{"compound": "SrCaPt8B2", "space_group": "P6/mmm", "method": "PBEsol+SOC", "density of states within about 0.4 eV of the Fermi energy [states/eV per atom]": 0.518}
{"compound": "MnCu2Al Heusler alloy", "space_group": "Fm-3m", "system": "neutral Cu-on-Mn antisite, 32-atom cell", "method": "GGA-PBEsol", "density of states within about 0.4 eV of the Fermi energy [states/eV per atom]": 0.402, "DOS spin polarization near EF [%]": -19.69, "total spin moment per cell [Bohr magnetons]": 23.79, "maximum site-projected spin moment [Bohr magnetons]": 3.303}
{"compound": "ordered Hf₀.₅Zr₀.₅Sb₀.₅As₀.₅", "space_group": "P3̄m1, #164", "method": "TASK", "density of states within about 0.4 eV of the Fermi energy [states/eV per atom]": 0.270}
{"compound": "Sc₃Au₂CuZn₃", "space_group": "P31m, #157", "method": "GGA-PBEsol", "density of states within about 0.4 eV of the Fermi energy [states/eV per atom]": 0.665}
{"compound": "Hf₃Ta₄NbC₈", "space_group": "P2/m, #10", "system": "P on the C site (P_C) (next to 3 Hf, 1 Nb and 2 Ta), substituted fraction x = 1/16", "method": "GGA-PBEsol", "density of states within about 0.4 eV of the Fermi energy [states/eV per atom]": 0.290}
{"compound": "HfIrGa₅", "space_group": "P4/mmm, #123", "method": "HSEsol", "density of states within about 0.4 eV of the Fermi energy [states/eV per atom]": 0.286}
{"compound": "NbFeNi₂", "space_group": "I4/mmm, #139", "method": "r2SCAN+rVV10", "density of states within about 0.4 eV of the Fermi energy [states/eV per atom]": 0.643, "DOS spin polarization near EF [%]": -40.48, "maximum site-projected spin moment [Bohr magnetons]": 2.525}
{"compound": "HfZrMnFe", "space_group": "F4̄3m, #216", "method": "r²SCAN", "remark": "doubtful: the cell may not be fully relaxed", "density of states within about 0.4 eV of the Fermi energy [states/eV per atom]": 1.041, "DOS spin polarization near EF [%]": -41.99, "maximum site-projected spin moment [Bohr magnetons]": 2.557}
{"compound": "Nb₂W₂Mo₃C₇", "space_group": "P3m1, #156", "system": "Ag on the Mo site (Ag_Mo) (site 2 of 3), doped with 11.1% silver", "method": "GGA-PBEsol", "density of states within about 0.4 eV of the Fermi energy [states/eV per atom]": 0.378}
{"compound": "IrB₃", "space_group": "P6₃/mmc, #194", "method": "r²SCAN", "density of states within about 0.4 eV of the Fermi energy [states/eV per atom]": 0.386}
{"compound": "MgIn₂P₂", "space_group": "P6₃/mmc, #194", "system": "As on the P site (As_P), substituted fraction x = 1/16", "method": "HSE", "density of states within about 0.4 eV of the Fermi energy [states/eV per atom]": 0.030}
{"compound": "MgScCu2", "space_group": "P4/mmm", "system": "Au substituting for Cu, 1 in 16", "method": "r²SCAN", "density of states within about 0.4 eV of the Fermi energy [states/eV per atom]": 0.489}
{"compound": "MgSc₂Ir", "space_group": "Fm3̄m, #225", "system": "Mn on the Sc site (Mn_Sc), substituted fraction x = 1/16", "method": "GGA-PBEsol", "density of states within about 0.4 eV of the Fermi energy [states/eV per atom]": 0.691, "DOS spin polarization near EF [%]": 2.75, "total spin moment per cell [Bohr magnetons]": 3.928, "maximum site-projected spin moment [Bohr magnetons]": 3.760}
{"compound": "InSn₃Te₄", "space_group": "P4/mmm, #123", "system": "neutral vacant In site (Va_In), 32-atom simulation cell", "method": "HSE", "density of states within about 0.4 eV of the Fermi energy [states/eV per atom]": 0.198}
{"compound": "YNb2Pd9", "space_group": "I4/mmm", "system": "neutral Pd vacancy (site 3 of 4), 24-atom cell", "method": "r²SCAN", "density of states within about 0.4 eV of the Fermi energy [states/eV per atom]": 0.428}
{"compound": "Pd₂B", "space_group": "Pnnm, #58", "method": "OFR2", "density of states within about 0.4 eV of the Fermi energy [states/eV per atom]": 0.269}
{"compound": "Co₂IrCu₃Al₃", "space_group": "Fmm2, #42", "method": "MS1", "density of states within about 0.4 eV of the Fermi energy [states/eV per atom]": 0.468}
{"compound": "CaPdPtGe2", "space_group": "Cmme", "system": "In substituting for Ge (5-fold site), 1 in 12", "method": "r²SCAN", "density of states within about 0.4 eV of the Fermi energy [states/eV per atom]": 0.436}
{"compound": "CaPd₂In₇", "space_group": "I4/mmm, #139", "system": "neutral In-on-Pd antisite (In_Pd), 30-atom simulation cell", "method": "TM", "density of states within about 0.4 eV of the Fermi energy [states/eV per atom]": 0.357}
{"compound": "Ti₄Ru₂NiAl₉", "space_group": "P4mm, #99", "method": "GGA-PBEsol", "density of states within about 0.4 eV of the Fermi energy [states/eV per atom]": 0.686}
{"compound": "MoPt₂Cu", "space_group": "Cmmm, #65", "method": "r2SCAN+SOC", "density of states within about 0.4 eV of the Fermi energy [states/eV per atom]": 0.549}
{"compound": "MoCuAl₁₀", "space_group": "P1̄, #2", "system": "neutral B interstitial (Bᵢ), 36-atom simulation cell", "method": "SG4", "density of states within about 0.4 eV of the Fermi energy [states/eV per atom]": 0.449}
{"compound": "CaPd₂P₂", "space_group": "P2/m, #10", "system": "neutral vacant Ca site (Va_Ca), 30-atom simulation cell", "method": "GGA-PBEsol", "density of states within about 0.4 eV of the Fermi energy [states/eV per atom]": 0.400}
{"compound": "IrMoO5", "space_group": "Amm2", "method": "r2SCAN+rVV10+SOC", "remark": "doubtful: the average over energy may be far from the value at the Fermi level itself, and can even change the other way", "density of states within about 0.4 eV of the Fermi energy [states/eV per atom]": 0.299}
{"compound": "La₄Te₇", "space_group": "Cmm2, #35", "system": "Se on the Te site (Se_Te) (5-fold site), substituted fraction x = 1/21", "method": "r²SCAN", "density of states within about 0.4 eV of the Fermi energy [states/eV per atom]": 0.149}
{"compound": "Fe₆Co₃Pt₄Ni₃", "space_group": "Cmmm, #65", "method": "HSEsol", "density of states within about 0.4 eV of the Fermi energy [states/eV per atom]": 0.247, "DOS spin polarization near EF [%]": -38.06, "maximum site-projected spin moment [Bohr magnetons]": 3.447}
{"compound": "Mo₃Ir₂Cu₃", "space_group": "R32, #155", "system": "neutral vacant Ir site (Va_Ir), 32-atom simulation cell", "method": "HISS", "density of states within about 0.4 eV of the Fermi energy [states/eV per atom]": 0.496}
{"compound": "Pt₂Ni₁₂Ge₇", "space_group": "P6̄, #174", "system": "In on the Ge site (In_Ge) (site 1 of 3), substituted fraction x = 1/14", "method": "HSE", "density of states within about 0.4 eV of the Fermi energy [states/eV per atom]": 0.286}
{"compound": "MgCu₂V₂O₈", "space_group": "C2/m, #12", "method": "r²SCAN", "remark": "not the ground state", "density of states within about 0.4 eV of the Fermi energy [states/eV per atom]": 0.052, "DOS spin polarization near EF [%]": -50.49, "maximum site-projected spin moment [Bohr magnetons]": 0.606}
{"compound": "Be2SnPbPAs3", "space_group": "P1", "method": "GGA-PBEsol", "density of states within about 0.4 eV of the Fermi energy [states/eV per atom]": 0.066, "mixing energy relative to Be₂Sn₂PAs₃ and Be₂Pb₂PAs₃ in the C2 structure [meV atom⁻¹]": 1.249}
{"compound": "NiAuIn₄", "space_group": "P4/mmm, #123", "system": "neutral vacant In site (Va_In), 24-atom simulation cell", "method": "r²SCAN", "density of states within about 0.4 eV of the Fermi energy [states/eV per atom]": 0.394}
{"compound": "Sr₃Cr₂O₈", "space_group": "R3̄m, #166", "method": "GGA-PBEsol", "density of states within about 0.4 eV of the Fermi energy [states/eV per atom]": 0.382, "DOS spin polarization near EF [%]": 97.93}